DFT results

Cu3GeSe2S2 [Fmm2]; r2SCAN; elastic stiffness constant C44 42.2 GPa; elastic stiffness constant C55 42.1 GPa; elastic stiffness constant C66 17.6 GPa